Simulation summary

* HfZrO4 in Cmmm, C on Hf's site: DD-RSH-CAM (remark: a further charge may be stable) lowest stable charge state -2 e
* near-interface oxygen vacancy in a-Al2O3/a-InGa3Zn2O8, 6.3 Å into the amorphous InGa3Zn2O8 from interface 1, at a site bonded to 1 Ga + 2 In + 1 Zn: HSE06 (remark: one site in one model) net spin magnetic moment in charge state 0 0.00 Bohr magnetons, d_min(Ga-Zn) across the vacancy, q = 0 2.56 Å
* LaCu2Sn2 in No. 129, r2SCAN structure: r²SCAN + Boltzmann transport with a constant mean free path (remark: this method missed its lab check) effective carrier density derived from the magnitude of the averaged Hall coefficient at 295 K 1.70 ×10²² cm⁻³, Hall mobility μH at 295 K per nanometer of mean free path 2.11 cm²/Vs
* Y2RhSi3 in No. 194, r2SCAN structure: LAK + Boltzmann transport with a constant mean free path (remark: the same calculation in r2SCAN missed its lab check) ordinary Hall coefficient R0 at 295 K in a weak field parallel to a (negative for electron-like carriers) 2.56 ×10⁻¹⁰ m³/C, ordinary part of the weak-field Hall coefficient at 295 K for H//c (RH < 0 if electron-like) 20.2 ×10⁻¹⁰ m³/C, orientation-averaged normal Hall coefficient at 295 K (low field, negative for n-type conduction) 8.44 ×10⁻¹⁰ m³/C
* the gas-phase dissociative ionization e⁻ + Cu(hfac)(vtms) → Cu(vtms)⁺ (rearranged) + hfac + 2 e⁻, hfac: hexafluoroacetylacetonato, vtms: vinyltrimethylsilane: PBE0-D3(BJ)//ωB97X-D3(BJ) (remark: not checked against measurements) thermodynamic energy threshold E_thr at 0 K 10.51 eV
* Si(100)-(2×1) slab fully Cl-capped at the dimers, one Cl per dimer atom, etch step (*Ge)2(*GeCl)SiCl + HCl(g) → (*Ge)2SiCl2 + *GeHCl (HCl breaking the Si-Ge dimer bond; Ge in place of three of the site's Si neighbours), 1.18 nm² cell: RPBE//r²SCAN+rVV10 (remark: not checked against measurements) pre-reaction adsorption energy, negative for a bound state 0.02 eV, reaction energy relative to the separated reactants 0.98 eV
* adsorbate-free Cu(111), surface Cu atom (bonded to 9 Cu, and to Cl of the adsorbate; level with the adsorbate-free surface's top heavy atom; one of 6 alike) beside the adsorbed product of the step MoOCl4 → MoOCl3* + Cl*, coverage 1.14 per nm²: PBEsol ΔSCF on r²SCAN+rVV10 geometries (remark: its lab check passed, but had no case like this; may be in another magnetic state; the product may have lower forms) Cu 2p3/2 BE (vs. EF, one-point calibration to experiment) 932.59 eV, ΔEB(Cu 2p3/2) relative to the substrate line -0.22 eV
* V_O + NH near the interface of a-SiO2 on a-InGaZnO4 (model no. 2), 3.2 Å into the amorphous InGaZnO4 from interface 1: r2SCAN (remark: one site in one model; a nearby site is lower; a lower state of another sort isn't counted; a lower structure may be missing; the passivant doesn't stay bonded at the defect; not checked against measurements) binding energy relative to an isolated NH radical (positive if bound) with the Fermi level at midgap of amorphous InGaZnO4 4.11 eV
* elementary step COOH* + * → CO* + OH* on Mo(321): optB88-vdW//rev-vdW-DF2 (remark: the same calculation in rev-vdW-DF2 missed its lab check) intrinsic activation energy of the surface step, from the adsorbed reactant 0.47 eV
* CuAl2 in I4/mcm, randomly placed interstitial H atoms, 2.9 per 100 lattice sites: LDA on PBEsol geometries Fermi-level DOS per atom 0.32 states/(eV atom)
* underdense amorphous InGaZnO4 of density 4.75 g/cm³, Zn atom (bonded to 4 O; 3.75 Å from the defect) at interstitial H (charge -1; as H on metal; nearest metals Zn at 1.6 Å, In at 2.1 Å, Zn at 2.1 Å, Ga at 3.0 Å and In at 3.2 Å): r2SCAN (remark: such values missed their lab check; a learned potential made the glass; usually not the lowest form at this charge) nuclear quadrupole coupling constant C_Q of ⁶⁷Zn 26.1 MHz, electric field gradient asymmetry parameter 0.78
* amorphous phase of In-Ga-Zn-O with 1:3:2 cation stoichiometry, Ga atom (bonded to 4 O; 2.81 Å from the defect) at an O vacancy holding one H (charge +1; as H on metal; the missing O was bonded to 1 In and 2 Ga; nearest metals Ga at 1.8 Å, In at 2.1 Å, Ga at 2.8 Å, Ga at 3.2 Å and Ga at 3.2 Å): r2SCAN (remark: such values missed their lab check; a learned potential made the glass) ⁷¹Ga NMR quadrupolar coupling parameter C_Q -10.1 MHz, electric field gradient asymmetry parameter 0.56
* antipolar Pbca HfO2 (210) slab in vacuum (5 cation layers), indexed on a 10.0 × 5.2 × 5.0 Å cell, bare: LDA on r²SCAN+rVV10 geometries (remark: not checked against measurements) γ_surf (mean of both faces) 2.02 J/m^2, energy above the bulk monoclinic (P21/c) polymorph 945.6 meV per cation, E_rel of the parent crystal (reference: bulk monoclinic P21/c) 28.9 meV per cation, abs. face-to-face vacuum-level offset 0.09 eV
* aqueous-phase conversion of Nb(O)(OH)2(ONb(O)(OH)2) and H3PO4 into P(O)(OH)2(ONb(O)(OH)2) and Nb(O)(OH)3, undissociated molecules at 1 mol/L in pure water, no explicit solvent: ωB97M-V/C-PCM//B3LYP-D4 (remark: checked against only a few measurements) ΔG of reaction (25 °C) 7.2 kJ/mol
* P21/c Hf0.5Zr0.5O2 with 18.8% of the cations replaced by Bi, charge-balanced by O vacancies at 4.69% site concentration, stress-free, one quasi-random Hf13Zr13Bi6O61 cell: r²SCAN+rVV10 εr^S (static, mean) 21.2, smallest principal component of the clamped static dielectric tensor 18.5, intermediate principal low-frequency dielectric constant at constant strain, ionic plus electronic 21.2, highest principal component of the static clamped-strain permittivity 23.9
* Pt/a-ZrO2/Pt metal–insulator–metal (MIM) stack with (111) electrode faces: HSE06 (remark: one small model of the interface; run without spin) areal density of electrons transferred to the electrode (Bader) 0.71 per nm²